* rutile GeO<sub>2</sub> in P4<sub>2</sub>/mnm, no. 136, (100)-oriented surface, 6.6 Å thin film: GGA-PBEsol nearest-neighbor distance averaged over all atoms 1.848 angstrom, vertical distance between the film's topmost and bottommost nuclei 6.357 angstrom, shortest nearest-neighbor distance 1.823 angstrom